First-principles data

reaction Ru(cod)(CO)3(g) + 2 CH3CH2OH(g) → Ru(s) + 2 CH3CHO(g) + 4 C2H4(g) + 3 CO(g), cod: 1,5-cyclooctadiene by rev-vdW-DF2 (remark: this method missed its lab check, putting depositions too far uphill) -> reaction energy without zero-point or thermal corrections 5.56 eV, Δ_rG at 200 °C, p_i = 1 bar for every gas 0.20 eV, Δ_rG at 300 °C, p_i = 1 bar for every gas -0.79 eV, Δ_rG at 400 °C, p_i = 1 bar for every gas -1.76 eV
Mo(CH2CHCHCH2)3(g) + 8 O3(g) → Mo(s) + 12 CO2(g) + 9 H2(g) by rev-vdW-DF2 (remark: this method missed its lab check, putting depositions too far uphill) -> reaction energy without zero-point or thermal corrections -58.83 eV, Δ_rG at 200 °C, p_i = 1 bar for every gas -67.31 eV, Δ_rG at 300 °C, p_i = 1 bar for every gas -68.83 eV, Δ_rG at 400 °C, p_i = 1 bar for every gas -70.35 eV
the reaction 2 Ru(Me-amd)2(CO)2(g) + 4 SiHCl3(g) → Ru2Si3(s) + SiCl4(g) + 4 CH3NCCH2(g) + 4 HCN(g) + 4 CO(g) + 4 H2(g) + 8 HCl(g), Me-amd: N,N'-dimethylacetamidinate by RPBE//rev-vdW-DF2 (remark: this method missed its lab check, putting depositions too far uphill) -> reaction energy without zero-point or thermal corrections 17.50 eV, Δ_rG at 200 °C, p_i = 1 bar for every gas 2.38 eV, Δ_rG at 300 °C, p_i = 1 bar for every gas -0.30 eV, Δ_rG at 400 °C, p_i = 1 bar for every gas -2.99 eV
reaction 3 Mo(C6H6)2(g) + SiH3N(CH3)2(g) → Mo3Si(s) + 6 C6H6(g) + CH3NCH2(g) + 2 H2(g) by r2SCAN+rVV10//rev-vdW-DF2 (remark: this method missed its lab check, putting depositions too far uphill) -> reaction energy without zero-point or thermal corrections -4.35 eV, Δ_rG at 200 °C, p_i = 1 bar for every gas -8.02 eV, Δ_rG at 300 °C, p_i = 1 bar for every gas -8.73 eV, Δ_rG at 400 °C, p_i = 1 bar for every gas -9.45 eV